DFT results

CH3NH adsorbed on W(110) / rev-vdW-DF2 / d(N_ads–W_surf), shortest: 2.17 Å / longest C-H bond length in the adsorbate: 1.11 Å / internal C-N bond length of the adsorbate: 1.48 Å / internal N-H bond length of the adsorbate: 1.03 Å